Calculated properties

| Formula | Symmetry | Functional | ΔHf [eV/atom] |
|---|---|---|---|
| GeILaZn | R-3m | r2SCAN+D3(BJ) | -1.10 |
| Ca2Ni3CuSiGe | P3m1 | r2SCAN+rVV10 | -0.44 |